Computed values

Q: What does r²SCAN give for hexagonal Rh6ZnP4 in P-6m2?
A: The average imaginary part of the interband relative permittivity (800–2500 nm) is 26.

Task: estimate the r²SCAN result for hexagonal Sc6NiSb2 in P-62m.
Answer: average imaginary part of the interband relative permittivity (800–2500 nm) 27